{"compound": "a-HfO2/a-In2O3 interface with a nearby oxygen vacancy", "system": "distance to interface 2 = 6.5 Å, in a-In2O3, In coordination number 4", "method": "TASK", "remark": "one site in one model; shallow levels aren't counted; a lower structure may be missing", "q(EF = E_VBM), a-In2O3 [e]": 2, "stable charge state with the Fermi level at the conduction band minimum of a-In2O3 [e]": 0.00}